C$_2$HfZr$_3$ (No. 187); r2SCAN meta-GGA; ρ 7.84 g cm⁻³; energy relative to competing phases 89 meV atom⁻¹; cohesive energy of the solid 7.11 eV atom⁻¹; total density of states (TDOS) at E$_F$ 0.41 per eV per atom